First-principles data

compound  space group  theory  O rms displacement from equilibrium along a, ⟨u_a²⟩^(1/2), at 298 K [Å]  root-mean-square displacement of oxygen atoms along b at 298 K [Å]  rms vibrational amplitude of oxygen in the c direction at 298 K [Å]
CaScAlSiO$_{6}$  P2$_{1}$/c, monoclinic  DFT-r2SCAN  0.078  0.082  0.077